First-principles data

MnFeNi (P3m1) (+5.4% shear strain between [0001] and [1-100]) was studied in MEAM (force field), where its E$_{strain}$ equals 5.162 meV per atom and its τ$_{shear}$ equals 2.728 GPa. Si2GeSn (Pmma) (+0.8% uniaxial strain along [100]) was studied in GFN1-xTB (tight binding), where its E$_{strain}$ equals 0.281 meV per atom and its uniaxial stress (tension positive) equals 0.617 GPa. Within DFT (PBE), hexagonal-diamond Ge (P63/mmc) (-3% biaxial strain in the (0001) plane, other dimensions held) is found to have an E$_{strain}$ of 23.47 meV per atom and a direction-averaged in-plane stress σ$_{ip}$ (positive for tension) of -5.572 GPa. Within PBE+D3(BJ), TiZr2TaSe8 (C2/m) (+1.5% biaxial strain in the (100) plane) is found to have an E$_{strain}$ of 3.722 meV per atom and a direction-averaged in-plane stress σ$_{ip}$ (positive for tension) of 1.819 GPa. defect chalcopyrite cadmium thioaluminate (+2% (110) biaxial strain, out-of-plane dimension fixed) was studied in PET-MAD-S 1.6+D3(BJ) (machine-learned potential), where its E$_{strain}$ equals 6.036 meV per atom and its direction-averaged in-plane stress σ$_{ip}$ (positive for tension) equals 2.072 GPa. Na2Mg5Sn3 (I4/mmm) (+2.25% biaxial strain in the (001) plane, other dimensions held) was studied in MACE-MPA-0 (machine-learned potential), where its E$_{strain}$ equals 4.253 meV per atom and its direction-averaged in-plane stress σ$_{ip}$ (positive for tension) equals 1.095 GPa. Within DFT (PBE), Y$_{2}$Sc$_{3}$N$_{5}$ (C2/m, No. 12) (-0.75% equibiaxial strain in (001)) is found to have an E$_{strain}$ of 2.049 meV per atom and a direction-averaged in-plane stress σ$_{ip}$ (positive for tension) of -3.105 GPa. indium nitride (+2% equibiaxial strain in (0001)) was studied in DFT (PBE), where its E$_{strain}$ equals 8.653 meV per atom and its direction-averaged in-plane stress σ$_{ip}$ (positive for tension) equals 4.441 GPa. CoFe (R$\bar{3}$m, No. 166) (+0.75% strain applied along the [0001] axis) was studied in PET-OMat-S (machine-learned potential), where its E$_{strain}$ equals 0.409 meV per atom and its uniaxial stress (tension positive) equals 1.529 GPa. ilmenite NaSbO3 (R-3) (+0.5% biaxial strain in the (0001) plane) was studied in r2SCAN meta-GGA, where its E$_{strain}$ equals 0.601 meV per atom and its direction-averaged in-plane stress σ$_{ip}$ (positive for tension) equals 1.594 GPa. CoNiSi$_{4}$ (R$\bar{3}$m, No. 166) (+1.5% strain applied along the [11$\bar{2}$0] axis) was studied in MACE-MPA-0 (machine-learned potential), where its E$_{strain}$ equals 1.702 meV per atom and its uniaxial stress (tension positive) equals 2.757 GPa. ZrO2 (P42/nmc) (+3.38% shear strain between [110] and [001]) was studied in rigid-ion Morse (force field) (remark: doubtful), where its E$_{strain}$ equals 4.370 meV per atom and its τ$_{shear}$ equals 3.766 GPa.